F-43m AlP(110) on P-3m1 CaMg2As2(0001)
functional: r2SCAN+rVV10
interface separation energy: 0.903 J/m^2
shortest distance across the interface: 2.45 angstrom
interface dipole: 1.62 eV

cubic iridium (111)/trigonal calcium magnesium nitride (0001) interface
functional: r2SCAN+rVV10
remark: this method failed a lab check: work of separation
interface separation energy: 1.84 J/m^2

cubic sodium fluoride (100)/monoclinic HZO (001) [ferroelectric hafnia (100)] interface
functional: r2SCAN+rVV10
interface separation energy: 0.834 J/m^2
shortest distance across the interface: 2.17 angstrom
interface dipole: -2.63 eV

I4/mmm La2O2Te(102) on P4mm PbTiO3(100)
functional: r2SCAN+rVV10
interface separation energy: 1.64 J/m^2
shortest distance across the interface: 1.87 angstrom
interface dipole: -0.726 eV